Simulation summary

Within r2SCAN, tetragonal Ba2AgTeO6 (I4/m) is found to have an effective mass of electrons of 3.30 m0.

monoclinic PrTm3S6 (P2_1/m) was studied in r2SCAN, where its effective mass of electrons equals 0.68 m0.

Within r2SCAN+rVV10, triclinic C21H14ClFO2 (P-1) is found to have an effective mass of electrons of 16.00 m0.

Within r2SCAN+rVV10, tetragonal Cs4TlSbCl12 (I4_1/amd) is found to have an effective mass of electrons of 0.86 m0.

Within r2SCAN+U, TmMnO3 (Pnma) is found to have an effective mass of electrons of 1.60 m0.

Within r2SCAN+U+rVV10, monoclinic InTiVCl6 (C2/c) is found to have an effective mass of electrons of 15.00 m0.

Within r2SCAN, orthorhombic Ag2GeS3 (Imm2) is found to have an effective mass of electrons of 0.15 m0.

Within r2SCAN+U, orthorhombic Na2ScCrF8 (Cmmm) is found to have an effective mass of electrons of 29.00 m0.